DFT results

[MACE-MPA-0 (machine-learned potential)] ordered Sn0.5Si0.5HfO4 [P2/m, No. 10]: ΔE_f = -2.90 eV per atom
[DFT-LDA] potassium hexafluorobromate(V) [R-3m, No. 166]: ΔE_f = -2.00 eV per atom
[r²SCAN+rVV10] BaPbHgO2Br2 [Cm]: ΔE_f = -1.74 eV per atom
[HSE06 hybrid DFT] ordered In0.5Al0.5Sn [P4/mmm, No. 123] (remark: doubtful: it includes the strain energy of another functional's geometry): ΔE_f = 0.16 eV per atom
[DFT (PBEsol)] PbZnSSe [P3m1]: ΔE_f = -0.57 eV per atom
[r²SCAN-L] ordered W0.5Mo0.5Ge2 [C2/m, No. 12] (remark: doubtful: it includes the strain energy of another functional's geometry): ΔE_f = 0.07 eV per atom
[HSE06+D3(BJ)] SnPt3S8 [P-3m1]: ΔE_f = -0.54 eV per atom
[DFT (PBEsol)] KNa2Au3Sb2 [R-3m, No. 166]: ΔE_f = -0.38 eV per atom
[DFT (PBEsol)] Rb2VI3F [Immm, No. 71]: ΔE_f = -1.48 eV per atom
[DFT (PBEsol)] SrMgBeN2 [I4mm, No. 107]: ΔE_f = -0.67 eV per atom
[r2SCAN meta-GGA] ScHf3Nb2 [P-62m]: ΔE_f = 0.13 eV per atom
[HSE06 hybrid DFT] Ti6Al2As [P-62m, No. 189] (remark: doubtful: it includes the strain energy of another functional's geometry): ΔE_f = -0.53 eV per atom
[TM] ordered AuIn0.5Ga0.5SeTe [C2, No. 5] (remark: doubtful: it includes the strain energy of another functional's geometry): ΔE_f = -0.13 eV per atom
[r2SCAN meta-GGA] BaMnGa2Ge [P4/mmm, No. 123]: ΔE_f = -0.27 eV per atom
[r²SCAN+SOC] MgCd2SSe2 [Cmc2_1, No. 36] (remark: doubtful: it includes the strain energy of another functional's geometry): ΔE_f = -1.04 eV per atom
[DFT-LDA] BaMgIn2 [Fm-3m, No. 225]: ΔE_f = -0.34 eV per atom
[HSE06 hybrid DFT] manganese disilicide [Fm-3m, No. 225]: ΔE_f = 0.29 eV per atom
[r2SCAN meta-GGA] Y3AgZn2 [P-3m1, No. 164]: ΔE_f = -0.38 eV per atom
[HSE06 hybrid DFT] Ti6ZnSn2 [P-62m, No. 189]: ΔE_f = -0.22 eV per atom
[rMS-RPBEl] RuRh3Al4 [P4/mmm, No. 123]: ΔE_f = -1.08 eV per atom
[MACE-MPA-0 (machine-learned potential)] ScTiAu4Al2 [P4/mmm, No. 123]: ΔE_f = -0.57 eV per atom
[DFT (PBEsol)] In2GaAsSb2 [Imm2, No. 44]: ΔE_f = -0.11 eV per atom
[HSE06 hybrid DFT] Zr2Ti3Ir [R-3m, No. 166] (remark: doubtful: it includes the strain energy of another functional's geometry): ΔE_f = -0.48 eV per atom
[r²SCAN-L] hafnium indium carbide [R3m, No. 160] (remark: doubtful: it includes the strain energy of another functional's geometry): ΔE_f = -0.76 eV per atom